Calculated properties

We ran DFT (r2SCAN) on a Zn atom (bonded to 4 O; 2.77 Å from the defect) at interstitial H (charge -1; as H on metal; nearest metals Zn at 1.7 Å, Zn at 1.7 Å, Zn at 2.2 Å, Zn at 2.8 Å and Zn at 3.4 Å) in a-GaZnO (Ga:Zn = 1:5) (remark: not checked against measurements; a learned potential made the glass; usually not the lowest form at this charge; without the cell's charged background, about 0.2 eV higher per unit of positive charge; with the core hole its sign may differ) and found that its initial-state Zn 1s binding-energy shift (relative to its element's mean in the defect-free film) is -0.27 eV and its initial-state Zn 1s binding-energy shift (relative to the same atom without the defect) is -0.09 eV. We ran r²SCAN+rVV10 on rev-vdW-DF2 geometries on an ordered monolayer of the aminosilane C10H17NSi (O-H* + R-SiMe2(NMe2) → O-SiMe2R* + HNMe2, R = phenyl) on hydroxylated α-Al2O3(1-102), with 4.1 terminal OH and 4.1 bridging OH per nm² (remark: this kind of calculation missed its lab check) and found that its packing density with the lowest energy per molecule (out of 2.05 and 2.74) is 2.05 molecules/nm². We ran HSE06 on r²SCAN+rVV10 geometries on a bilayer of MoSiGeN4 (N-Ge-N-Mo-N-Si-N from the bottom) on MoSiGeN4 (N-Si-N-Mo-N-Ge-N from the bottom) in AbBcBbA BcCaCcB stacking (stacking written from the bottom layer up, anion sites capitalized) (remark: not checked against measurements) and found that its mean electrostatic potential at the upper layer's atoms minus the lower's is 88.6 mV. When an N atom (bonded to 2 C and W, and to Ti of the surface) of intact adsorbed W(NtBu)2(NMe2)2 on bare C54-TiSi2(001) (coverage 0.64 per nm²) is calculated with RPBE ΔSCF on r²SCAN+rVV10 geometries (remark: not checked against measurements; the thin slab distorts; the surface is metastable, as it has a lower form; partly dissociated, with a bond stretched by over 18%; a bond of the surface opens), the core-level N 1s binding-energy shift (relative to N bonded to 2 C and W in gaseous W(NtBu)2(NMe2)2, after adding the adsorbate-free surface's work function) is -1.62 eV. We ran r²SCAN with half a core hole on an O atom (neighbours Ga at 1.84 Å (which has 4 O), Zn at 1.98 Å (4 O), Zn at 1.99 Å (4 O), In at 2.28 Å (6 O)) in reduced-density amorphous InGaZnO4 (ρ = 5.53 g cm⁻³) (sample 8, generated by quenching, no defect introduced, smeared by 1 eV, energy axis anchored to the peak position measured for ZnO) (remark: such values missed their lab check; a learned potential made the glass) and found that its onset of the O K-edge absorption (where the cross-section reaches 0.25 Mb) is 532.57 eV, its centroid of the O K-edge absorption (over 528 to 548 eV) is 538.96 eV, its peak energy of the O K-edge absorption (1st of 2 peaks) is 534.7 eV and its peak energy of the O K-edge absorption (2nd of 2 peaks) is 538.7 eV. When a substitutional Mg dopant (Mg_Ge) in diamond-cubic Ge (at the measured lattice, charge -1, spin 1/2, about Cs symmetry, nucleus: Ge with 4 Ge at 2.45 Å, 3.89 Å from the atom with the most spin) is calculated with r²SCAN on HSE06 geometries (remark: not fully relaxed; probably depends on the cell's size; sensitive to the k-mesh), the net spin on the atom (in its Voronoi cell) is 0.025 electrons. When solid Cr(C10H15N)(CO)3 (C10H15N has SMILES CC(c1ccccc1)N(C)C) (P212121 molecular crystal, primitive cell of 4 formula units) is calculated with r²SCAN-D4//rev-vdW-DF2 (remark: the same calculation in rev-vdW-DF2 missed its lab check on differences between like compounds; melting and decomposition are ignored; this method overstates metal-organics' vapor pressures, on average over tenfold), the log10 of the vapor pressure in Pa (25 °C) is -1.4, the log10 of the vapor pressure in Pa (75 °C) is 1.2, the log10 of the vapor pressure in Pa (125 °C) is 3.1, the log10 of the vapor pressure in Pa (175 °C) is 4.6 and the sublimation temperature at a vapor pressure of 1 Torr is 371 K. We ran LAK ΔSCF on r²SCAN geometries on an In atom (neighbours O at 2.09, 2.09, 2.13, 2.15, 2.29 and 2.48 Å; nearest metal Zn at 2.98 Å; 3.23 Å from the defect) at interstitial H (charge +1; as a hydroxyl; nearest metals In at 2.7 Å, Zn at 2.7 Å, Zn at 2.8 Å, In at 2.8 Å and In at 2.9 Å) in In-Ga-Zn oxide (amorphous, 4:1:1 metal atomic ratio) (remark: not checked against measurements; a learned potential made the glass; without the cell's charged background, about 0.2 eV higher per unit of positive charge) and found that its core-level In 3d binding-energy shift (relative to its element's mean in the defect-free film) is -0.05 eV. When the H-transfer step from adsorbed CH2C(O)CHC(CH)O to the Ir(100) surface, CH2C(O)CHC(CH)O* → CHC(O)CHC(CH)O* + H* is calculated with r²SCAN+rVV10//rev-vdW-DF2 (remark: the same calculation in rev-vdW-DF2 missed its lab check), the activation barrier from the adsorbed reactant is 0.59 eV. We ran harmonic transition-state theory on RPBE//rev-vdW-DF2 on the loss of one Cl atom from adsorbed SiHCl to the Co/Si-terminated CoSi2(110) surface, leaving SiH* and Cl* and found that its log10 of the forward rate constant in s⁻¹ (200 °C) is 9.4, its log10 of the forward rate constant in s⁻¹ (300 °C) is 10.0, its log10 of the forward rate constant in s⁻¹ (400 °C) is 10.4 and its log10 of the backward rate constant in s⁻¹ (300 °C, per site at unit coverages) is 7.5. When an F atom (in ClF; bonded to Cl, and to Hf of the surface) of reacted ClF3 (split into ClF2 (on Hf) and F (on Hf)) on amorphous HfO2 with a surface fluorine density of 6.7 nm⁻² (adsorbate coverage of 0.84 per nm²) is calculated with HSE06 ΔSCF on r²SCAN+rVV10 geometries (remark: not checked against measurements; one small patch, and a learned potential made the glass; the surface is metastable, as it has a lower form; other products may be lower; less sure, as electrons probably drifted into a level that the hole pulls down), the core-level F 1s binding-energy shift (relative to F bonded to Cl in gaseous ClF3, a mean over 3 such atoms) is -2.16 eV. When a gain peak (mostly the O-H stretch of hydrogen-bonded OH bonded to Si; the lower in wavenumber of 2 such) in the infrared difference spectrum (after less before, reacting groups only, field normal to the surface, 20 cm-1 line width) of the step O-H* + RuCpEt(CO)2 → O-Ru(C5H5)(CO)2* + C2H6 on α-cristobalite SiO2(101) with 4.9 single silanols per nm² (1.6 nm² cell) is calculated with r²SCAN+rVV10 (remark: such values missed their lab check in r2SCAN+rVV10; the product may have lower forms), the harmonic wavenumber is 3471 cm-1.